Compound	Space group	System	Theory	Remark	Result
Ag3Cu2Al3	P3m1, #156	(11-20) surface plane, 7.1 Å film	PBEsol	-	work function φ 4.36 eV
Eu2Zn3In	Cm	-	PBEsol	-	magnetic moment per atom 2.36 μB per atom
AlB2-type ScZn2	-	neutral vacant Sc site (VSc), 36-atom cell	PBEsol	-	near-Fermi-level density of states (DOS, window half-width ≈ 0.4 eV) 0.668 states/eV per atom
Ti2Ni	Fd-3m, #227	Hf replacing Ti (HfTi) (6-fold site), 1 in 16	r²SCAN	-	near-Fermi-level density of states (DOS, window half-width ≈ 0.4 eV) 1.178 states/eV per atom
Ni5Cu7	P3m1	-	EAM (force field)	-	bulk modulus B0 136 GPa
CoNi2	-	slab cut parallel to the (001) plane, about 10 Å thick, with Si for the outermost Ni	r²SCAN	-	magnetic moment per atom 0.83 μB per atom
RuRh8	I4/mmm, #139	(100) surface plane, 16.0 Å film	PBEsol	-	work function φ 4.66 eV
Ta3WO6	R3	-	SCAN+rVV10	doubtful: the cells may differ in a second way, such as a distortion that only some of them made, so their differences needn't come from the stated change	near-Fermi-level density of states (DOS, window half-width ≈ 0.4 eV) 0.517 states/eV per atom
Li4ScIn3Te8	C2/m	-	HSE06	-	calculated E_gap 0.51 eV
La2Ti2SiO9	C2/m	In substituting for Ti (site 1 of 2), 1 in 4	AM05	-	calculated HOMO-LUMO gap 0.000 eV
TiCoNiCu	F-43m	-	r²SCAN	-	length of lattice vector a 5.718 Å
Lu2Si2O7	P21/c	(010) surface, 15.9 Å film	PBEsol	-	conduction band minimum below the vacuum level 2.73 eV
vanadium monoxide (VO)	P4/nmm, #129	(100) surface plane, 12.6 Å film	WC	doubtful: it includes the strain energy of another functional's geometry	surface formation energy 1.12 J m-2
TlNi3O6	C2/m, #12	(010) surface plane, 8.4 Å film	HSE06	-	highest spin moment of any atom 0.876 Bohr magnetons
RbKMgCl4	I4mm	Cd substituting for Mg, 1 in 5	HSE06	-	calculated widest DOS gap near the Fermi level EF 5.677 eV; calculated HOMO-LUMO gap 5.677 eV
Pb6Se5	C2/m, #12	(010) surface plane, 19.0 Å film	PBEsol	-	near-Fermi-level density of states (DOS, window half-width ≈ 0.2 eV) 0.272 states/eV per atom
ZnN6	C2, #5	-	DSH	-	calculated widest DOS gap near the Fermi level EF 7.386 eV; calculated HOMO-LUMO gap 7.386 eV
Hf3RhPd2Al3	-	slab cut parallel to the (10-10) plane, about 12 Å thick (on the ordered crystal's own axes), with Pt for the outermost Pd	r²SCAN	-	near-Fermi-level density of states (DOS, window half-width ≈ 0.2 eV) 0.632 states/eV per atom
BaSr3SnS5	Cm, #8	-	HSE06	doubtful: it includes the strain energy of another functional's geometry	formation energy referenced to the I4/m phases of Sr4SnS5 and Ba4SnS5 9.004 meV/atom
barium thioaluminate (BaAl2S4)	P4/nbm, #125	(100) surface plane, 7.7 Å film	r²SCAN	-	conduction band minimum below the vacuum level 2.58 eV
InSnI3	R-3, #148	-	HSE06	-	mean atomic volume 47.3 Å3/atom
CsHg2InSe4	I222, #23	-	PBEsol	-	arithmetic mean of the Voigt and Reuss shear moduli 8.28 GPa; Hill-averaged Young's modulus 21.07 GPa; VRH Poisson's ratio 0.273; isotropic aggregate VP 2.088 km/s; vt (polycrystal) 1.166 km/s
AgMnTiS4	Imma, #74	Pt replacing Ag (PtAg), 1 in 4	vdW-DF2	-	near-Fermi-level density of states (DOS, window half-width ≈ 0.4 eV) 0.605 states/eV per atom; total spin magnetic moment of the cell 0.054 Bohr magnetons; highest spin moment of any atom 2.463 Bohr magnetons
perovskite strontium ferrate(IV)	-	neutral vacant Sr site (VSr), 35-atom cell, from the pure elements	PBEsol	-	formation energy E_f 8.09 eV